* MgHg2ZnTe4 [Cm]: PBEsol V/N 32.6 Å³ per atom
* Ti2V4Pd3 [Fmm2]: optB88-vdW (remark: doubtful: it includes the strain energy of another functional's geometry) formation energy -0.17 eV per atom